First-principles data

With r2SCAN+rVV10, we obtain for wurtzite AlN with B on 4.17% of the cation sites and La on 4.17% of the cation sites (stress-free, one quasi-random Al44B2La2N48 cell, uniform polarization reversal through the layered hexagonal structure) (remark: this method missed its lab check; real films switch at far lower fields) a theoretical intrinsic coercivity from the steepest slope of the polarization-reversal path, forward of 35.1 MV/cm and a theoretical intrinsic coercivity from the steepest slope of the polarization-reversal path, backward of 37.4 MV/cm. Calculations on Si_Hf-V_O in hafnon (hafnium(IV) silicate) (charge -1, spin 1/2, about C1 symmetry, nucleus: Hf with 7 O at 2.06 to 2.32 Å, 3.92 Å from the atom with the most spin) with PBEsol on HSE06 geometries (remark: the isotropic part lacks core polarization) yield an isotropic hyperfine coupling constant of ¹⁷⁷Hf of 2.67 MHz and a dipolar ¹⁷⁷Hf hyperfine coupling constant T (A∥ = a_iso + 2T) of 1.00 MHz. With LAK on r2SCAN geometries, we obtain for the O atom (of those within 4 Å) whose 1s level changes most at interstitial H (charge -1) in amorphous indium-gallium oxide (1:1 In:Ga) (remark: such values missed their lab check; a learned potential made the glass; some sites include a lasting rearrangement of the glass; most sites probably have a lower form) a ¹⁷O NMR quadrupolar coupling magnitude abs(C_Q), averaged over the 4 sites with 2 O–In and 2 O–Ga bonds each of 2.88 MHz, a ¹⁷O NMR quadrupolar coupling magnitude abs(C_Q), averaged over the 5 sites with 3 O–In and 1 O–Ga bonds each of 2.75 MHz and a ¹⁷O NMR quadrupolar coupling magnitude abs(C_Q), averaged over the 11 sites with 1 O–In and 2 O–Ga bonds each of 4.69 MHz. With r2SCAN on r2SCAN+rVV10 geometries, we obtain for a free-standing slab model of the anatase (I41/amd) TiO2 (101) surface containing 6 cation layers (p(2×1), clean surfaces, 2 Dy on Ti sites plus 1 O vacancy per 39 Å², dopants one cation layer below the surface) (remark: not checked against measurements) a solution energy (taking up bixbyite Dy2O3 and giving off rutile TiO2) of 0.811 eV per Dy and a doping-induced shift of the dopant-side vacuum level relative to the far-side vacuum level of -0.44 eV.